trigonal GePbC2 (space group P3m1), at 2 GPa
functional: r2SCAN+rVV10
N(E) within ~0.4 eV of EF: 0.111 states/eV per atom

rhombohedral Sc6TaO12 (space group R-3)
functional: SG4
N(E) within ~0.4 eV of EF: 0.583 states/eV per atom

monoclinic Mo16AgAu (space group C2/m), +1.6% uniaxial strain along [100], other dimensions held
functional: r²SCAN
N(E) within ~0.4 eV of EF: 0.822 states/eV per atom
strain energy: 3.784 meV per atom
σ (uniaxial, tension positive): 4.724 GPa

trigonal Zr5Se6Te4 (space group P-3m1), +0.5% biaxial strain in the (0001) plane
functional: HSE06
N(E) within ~0.4 eV of EF: 0.175 states/eV per atom

orthorhombic Ta6NbWC4N4 (space group Fmm2), +1% uniaxial strain along [010]
functional: PBEsol
N(E) within ~0.4 eV of EF: 0.440 states/eV per atom
strain energy: 1.637 meV per atom
σ (uniaxial, tension positive): 4.852 GPa

Y5S7 (space group C2/m)
functional: GAM
N(E) within ~0.4 eV of EF: 0.181 states/eV per atom

hexagonal Ga2SbAs (space group P-6m2), on the lattice of Al2SbAs
functional: PBEsol
N(E) within ~0.4 eV of EF: 0.416 states/eV per atom

Nb5TiC3N3 (space group P3m1)
functional: EV93
N(E) within ~0.4 eV of EF: 0.532 states/eV per atom
degree of spin polarisation around EF: 8.70 %
highest spin magnetic moment among all atomic sites: 0.431 μB

HfTiTa2Si8 (space group P2), +6.75% shear strain between [001] and [010]
functional: WC
N(E) within ~0.4 eV of EF: 0.276 states/eV per atom

orthorhombic WTiMo2S8 (space group Imm2)
functional: r2SCAN+D3(BJ)
N(E) within ~0.4 eV of EF: 0.252 states/eV per atom

ScTaCo (space group P4/nbm), on the lattice of TaNbCo
functional: PBEsol
N(E) within ~0.4 eV of EF: 1.123 states/eV per atom

Pt2CoPdNi4Si4 (space group Amm2)
functional: r²SCAN
N(E) within ~0.4 eV of EF: 0.335 states/eV per atom

trigonal Ca3FeNb2O9 (space group P-3m1)
functional: r²SCAN
remark: doubtful
N(E) within ~0.4 eV of EF: 0.148 states/eV per atom

monoclinic Ni2CuAuSe8 (space group C2/m)
functional: PBEsol
N(E) within ~0.4 eV of EF: 0.478 states/eV per atom

orthorhombic NiSe2 (space group Pbca), on the lattice of PdSe2
functional: LDA
N(E) within ~0.4 eV of EF: 0.718 states/eV per atom

tetragonal TiW3Co8 (space group P-4m2)
functional: HSE12
N(E) within ~0.4 eV of EF: 0.359 states/eV per atom
degree of spin polarisation around EF: -4.96 %
highest spin magnetic moment among all atomic sites: 2.325 μB

rhombohedral Sc3Ag3VTe8 (space group R-3m)
functional: PBEsol+SOC
N(E) within ~0.4 eV of EF: 0.409 states/eV per atom
highest spin magnetic moment among all atomic sites: 1.756 μB
largest orbital moment magnitude on any atom: 0.037 μB

trigonal MoSnPt3Se10 (space group P3m1)
functional: MS-PBEl
N(E) within ~0.4 eV of EF: 0.245 states/eV per atom

monoclinic CuPbSiP3 (space group Cm)
functional: HSE06
N(E) within ~0.4 eV of EF: 0.101 states/eV per atom

monoclinic Sr3CuRuO6 (space group C2/c)
functional: r²SCAN
N(E) within ~0.4 eV of EF: 0.348 states/eV per atom
degree of spin polarisation around EF: -33.76 %
highest spin magnetic moment among all atomic sites: 1.690 μB

trigonal Ti3VC2P2 (space group P3m1)
functional: r2SCAN+rVV10
N(E) within ~0.4 eV of EF: 0.439 states/eV per atom

orthorhombic Mg3PdAu5Zn3 (space group Imm2), +0.5% uniaxial strain along [100]
functional: HSE06
N(E) within ~0.4 eV of EF: 0.226 states/eV per atom
strain energy: 0.210 meV per atom
σ (uniaxial, tension positive): 0.490 GPa

tetragonal CrRh2In (space group I4/mmm)
functional: PBEsol
N(E) within ~0.4 eV of EF: 0.899 states/eV per atom
highest spin magnetic moment among all atomic sites: 2.464 μB
magnetocrystalline anisotropy energy E_MCA (positive favors an easy axis): -0.185 meV per atom
magneto-crystalline anisotropy energy (MAE) per volume (positive values favour an easy axis): -2.023 MJ/m³
orbital moment m_orb of the most strongly magnetic element: -0.012 μB

orthorhombic La2Zn3Si (space group Fmmm)
functional: r²SCAN
N(E) within ~0.4 eV of EF: 0.730 states/eV per atom